Simulation summary

KTaP2O6(P2O7) [P2_12_12_1] by r2SCAN -> d_h 0.0 pC/N, largest shear component of the piezoelectric tensor d_ij 1.5 pC/N, max. thickness-shear k² 0.2 %
CsNb(PO4)2 [C2/c] by r2SCAN -> ΔH_f -2.62 eV atom⁻¹
CsRbYF5 [C2221], temperature: 200 by Boltzmann equation in PET-MAD, on a structure that the potential relaxed and DFT didn't -> off-diagonal share of the lattice thermal conductivity at 200 K in an MLIP-based BTE calculation 36 %, proportion of heat-carrying phonon scattering due to 4-phonon interactions at 200 K (Peierls-Boltzmann equation, machine-learning force field) 14 %, cutoff MFP giving half of the total lattice thermal conductivity at 200 K by the BTE with a machine-learned force field 2.7 nm
CsSrHTe [P-6m2] by HSE06 -> calculated energy band gap 2.80 eV
2H-CuScO2 by HSE06 -> magnetization M 0.00 Bohr magnetons per atom
Ca2TiSi3O10 [P-1] by r2SCAN -> magnetization M 0.00 Bohr magnetons per atom
TlP [P63mc] by HSE06 -> ΔH_f 0.16 eV atom⁻¹
Pd3TlInS2 [R-3m] by r2SCAN -> 300 K resistivity of 8-nm-wide square nanowires calculated with the r²SCAN functional 85.9 μΩ·cm
KTl2TaSe4 [I-42m] by r2SCAN+rVV10 -> atomic volume 30.7 Å3/atom
NbVO5 [Pna2_1] by r2SCAN, of the electrons alone, at long wavelengths -> real part of the refractive index 2.196, optical birefringence 0.043
LuMgRhPt [F-43m] by PBEsol -> calculated energy band gap 0.00 eV
Li2B2Se5 [C2/c] by r2SCAN -> density ρ 4.27 g/cc, energy above the convex hull of competing phases -8 meV/atom, cohesive energy of the solid 3.74 eV atom⁻¹
Cs2PdSb2 [Cmcm] by r2SCAN+rVV10 -> calculated energy band gap 0.94 eV
CuGaGe2P4 [I-4] by PBEsol, Reuss's bound at 300 K -> PBEsol-calculated K_Reuss at 300 K 86.9 GPa
demicheleite-(Cl) (BiSCl) [Pnma] by r2SCAN+rVV10 -> static dielectric constant ε_0 35.7
ZnAu2SiSe4 [I-4] by HSE06 -> calculated energy band gap 0.88 eV